{"compound": "Si0.5Ge0.5/amorphous Ti0.33(Si,Ge)0.67 interface (sample 2) with P in place of Si at site 1 of layer 1 (neighboring atoms: 2 Ge and 2 Si)", "method": "r²SCAN", "volume increase due to the dopant [Å³]": -1.43, "residual ΔE after dopant removal [eV]": 0.00038, "magnitude of the residual volume change after removing the dopant [Å³]": 0.026}
{"compound": "(10-11) grain boundary in Ru with O substituted at the large-volume site", "method": "LDA (SIESTA, unrelaxed, basis: single-ζ polarised, mesh ang: 24, reach ang: 9, transmission mesh ang: 90)", "grain boundary specific resistivity [fΩ m²]": 0.738}
{"compound": "ruthenium (10-12) grain boundary co-doped with carbon (interstitial site 3) and sulfur (tight substitutional site)", "method": "r²SCAN", "segregation energy normalized by the number of defects [eV]": -0.98, "specific grain-boundary energy [J/m^2]": -0.82, "GB expansion eGB [Å]": 0.988, "grain boundary specific resistivity [fΩ m²]": 0.761}
{"compound": "insertion of SiF(OH) into the H3Si–SiH3 bond", "method": "ωB97M-V (Psi4)", "reaction energy E_rxn [kJ/mol]": -91.51}
{"compound": "second configuration of the Ir Σ27(115) GB with substitutional H at the compressed site", "method": "PET-MAD (a learned potential, grain ang: 16, relaxed ang: 12)", "segregation energy normalized by the number of defects [eV]": -0.38, "specific grain-boundary energy [J/m^2]": 1.18, "GB expansion eGB [Å]": 0.477}
{"compound": "phosphorus dopant replacing germanium at site 1 of atomic plane 3 (coordinated by 4 Ge) at the interface between germanium and amorphous Ni0.50Ge0.50, sample 3", "method": "HSE06 + SOC", "energy of segregation from the bulk [eV]": -0.73, "change in electron Schottky barrier height [eV]": -0.591}
{"compound": "Si hopping along Si³⁺-O-Si⁴⁺ in amorphous SiO2 with an oxygen vacancy (across 4: Si-O-Si 119°)", "method": "HSE", "reaction energy of the hop [eV]": 0.110}
{"compound": "Σ5(310) GB of Mo with N replacing Mo at the compressed site and C and O interstitials at sites 1 and 2 respectively", "method": "r2SCAN (our DFT code, on a learned potential's structure, mesh ang: 32)", "segregation energy normalized by the number of defects [eV]": -1.75}
{"compound": "a Σ13(510) grain boundary in Cu, second form, with its roomy atom taken out and its tight atom taken out", "method": "PET-MAD (a learned potential, grain ang: 16, relaxed ang: 11)", "segregation energy normalized by the number of defects [eV]": -1.08, "specific grain-boundary energy [J/m^2]": 1.142, "GB expansion eGB [Å]": 0.188}
{"compound": "Mo Σ3(110) twist GB with substitutional S at the open site", "method": "PET-MAD (a learned potential)", "segregation energy normalized by the number of defects [eV]": -0.95, "specific grain-boundary energy [J/m^2]": -0.0700, "GB expansion eGB [Å]": 0.599}
{"compound": "Ga_Si defect coordinated to 2 Co and 3 Si at site 4 in plane 2 of Si/a-Co0.50Si0.50 junction sample 1", "method": "r²SCAN", "volume increase due to the dopant [Å³]": 3.08, "residual ΔE after dopant removal [eV]": 8e-05, "magnitude of the residual volume change after removing the dopant [Å³]": 0.071}
{"compound": "atomic oxygen on the Re monolayer supported on Pt(111) at a strain of -3%", "method": "r2SCAN (VASP, free layers: 2, k points: 12, layers: 4)", "adsorption energy E_ads of O at 1/4 monolayer [eV]": -3.33, "differential Ead of O (θ from 1/4 to 1/2 ML) [eV]": -3.30, "differential Ead of O (θ from 1/2 to 1 ML) [eV]": -2.99}
{"compound": "O adsorbed on an Os/Rh/Os(0001) sandwich structure strained by +4%", "method": "BEEF-vdW (VASP, free layers: 2, k points: 12, layers: 4)", "adsorption energy E_ads of O at 1/4 monolayer [eV]": -2.94}
{"compound": "O/Rh(111) system at an applied strain of +1%", "method": "r2SCAN (VASP, four layers)", "adsorption energy E_ads of O at 1/4 monolayer [eV]": -2.13, "change in work function at a coverage of 1/4 monolayer [eV]": 0.51}
{"compound": "Sn for Si in plane 3 (site 2, with 4 Si as neighbours) at a contact of amorphous Mo0.33Si0.67 on Si, sample 2", "method": "HSE06 + SOC", "energy of segregation from the bulk [eV]": 0.09, "change in electron Schottky barrier height [eV]": -0.008}
{"compound": "a Σ27(552) grain boundary in Mo, second form, with its roomy atom taken out", "method": "r²SCAN", "segregation energy normalized by the number of defects [eV]": -0.564, "specific grain-boundary energy [J/m^2]": 3.488, "GB expansion eGB [Å]": 0.749, "grain boundary specific resistivity [fΩ m²]": 0.856}